ZnS(001) surface (space group P4<sub>2</sub>/mnm), 11.4 Å thick by r2SCAN meta-GGA => CBM depth below vacuum 3.34 eV [observed: ZnS (phase not stated): electron affinity 3.9 eV (300 K)]
wurtzite CdTe(10-10) surface (space group P6<sub>3</sub>mc), 16.2 Å thick by r2SCAN meta-GGA => CBM depth below vacuum 3.97 eV [observed: CdTe (zinc blende, F-43m): electron affinity 4.28 eV (300 K)]
ordered Mg<sub>0.5</sub>Cd<sub>0.5</sub>Cl<sub>2</sub> (space group C2/m), two-dimensional crystal, N = 3 layers by DFT-LDA => CBM depth below vacuum 4.45 eV
AlN(10-10) surface, 10.8 Å thick by DFT (PBEsol) => CBM depth below vacuum 3.10 eV [observed: AlN (P63mc): electron affinity 1.9 eV]
gamma-CuI(110) surface, 19.0 Å thick by r2SCAN meta-GGA => CBM depth below vacuum 2.93 eV [observed: CuI (F-43m): electron affinity 3 eV]
SnGe2STe2 (space group Cm), (010) surface, 6.3 Å film by WC => CBM depth below vacuum 4.18 eV
cubic SrF<sub>2</sub>(111) surface (space group Fm-3m), 13.3 Å thick by DFT (PBEsol) => CBM depth below vacuum 1.25 eV
LiCuHf<sub>2</sub>Se<sub>5</sub> (space group Cmcm), two-dimensional crystal, N = 2 layers by DFT (PBEsol) => CBM depth below vacuum 4.35 eV
hexagonal BaCl<sub>2</sub>(10-10) surface, 6.9 Å thick by DFT (PBEsol) => CBM depth below vacuum 2.30 eV
ordered Mg<sub>0.5</sub>Zn<sub>0.5</sub>Se(11-20) surface (space group R3m), 8.2 Å thick by PBEsol+D3 => CBM depth below vacuum 3.54 eV
AlBN2 (space group P3m1), (11-20) surface, 4.3 Å film by DFT (PBE) => CBM depth below vacuum 3.09 eV
MoSSe (space group P-3m1), two-dimensional crystal, 1-layer-thick film by PBE+D3(BJ) (remark: doubtful) => CBM depth below vacuum 3.56 eV
HfSnS<sub>4</sub>(110) surface (space group Imma), 10.4 Å thick by r2SCAN meta-GGA => CBM depth below vacuum 5.03 eV
SrH2, (111) film, about 10 Å thick, with Br for the outermost H by WC => CBM depth below vacuum 4.62 eV
alpha-YbH<sub>2</sub>(001) surface, 9.8 Å thick by DFT (PBEsol) (remark: 4f levels left out) => CBM depth below vacuum 1.82 eV
ScAlO<sub>3</sub>(11-20) surface (space group R3c), 5.1 Å thick by DFT (PBE) => CBM depth below vacuum 2.63 eV
InAl<sub>2</sub>As<sub>2</sub>Sb(100) surface (space group Imm2), 4.2 Å thick by DFT-LDA => CBM depth below vacuum 3.86 eV
Ga2AlAs2Sb (space group Imm2), (010) surface, 10.3 Å film by PBEsol+D3(BJ) => CBM depth below vacuum 4.31 eV
stishovite (SiO2) (space group P42/mnm), (100) surface, 12.7 Å film by HSE06@PBE => CBM depth below vacuum 3.41 eV [observed: SiO2 (amorphous): electron affinity 0.9 eV (300 K, approximate)]
wurtzite MgTe (space group P63mc), (10-10) surface, 16.0 Å film by HSE06@PBE => CBM depth below vacuum 3.15 eV
InAlO<sub>3</sub>(001) surface (space group C2/m), 5.9 Å thick by DFT (PBE) => CBM depth below vacuum 5.39 eV
TiO2-II (space group Pbcn), (010) surface, 8.1 Å film by DFT-LDA => CBM depth below vacuum 4.86 eV [observed: TiO2 (phase not stated): electron affinity 4.2 eV (approximate, solar cell photoanode)]
vacancy-ordered double perovskite Cs<sub>2</sub>PtBr<sub>6</sub>(110) surface, 7.5 Å thick by r2SCAN meta-GGA => CBM depth below vacuum 4.78 eV
ordered Hf<sub>0.5</sub>Zr<sub>0.5</sub>Se<sub>2</sub>(010) surface (space group P2<sub>1</sub>/m), 5.9 Å thick by DFT (PBE) => CBM depth below vacuum 4.41 eV
TiS3 (space group P21/m), sheet, 1 layer by optB88-vdW => CBM depth below vacuum 5.31 eV
SnO<sub>2</sub>, (110) slab, ca. 7 Å thick, outermost tin exchanged for hafnium by DFT (PBEsol) => CBM depth below vacuum 4.44 eV
BaSrCuO<sub>2</sub>Br(11-20) surface (space group R3m), 8.2 Å thick by PBEsol+D3(BJ) => CBM depth below vacuum 1.46 eV
LiGaSe2 (space group I-42d), (110) surface, 10.4 Å film by MS2 => CBM depth below vacuum 3.42 eV
Cs2SeBr6 (space group Fm-3m), (111) surface, 12.3 Å film by HSE06@PBE => CBM depth below vacuum 3.93 eV
β-Ge<sub>3</sub>N<sub>4</sub>(0001) surface (space group P6<sub>3</sub>/m), 4.7 Å thick by DFT (PBE) => CBM depth below vacuum 5.78 eV
MnCrAl<sub>2</sub>O<sub>4</sub>Cl<sub>4</sub> (space group Fmm2), two-dimensional crystal, 1-layer-thick film by HSE06 hybrid DFT (remark: doubtful) => CBM depth below vacuum 6.02 eV
CdBe4S3Se2 (space group R3m), (11-20) surface, 3.6 Å film by r2SCAN+D4 => CBM depth below vacuum 2.99 eV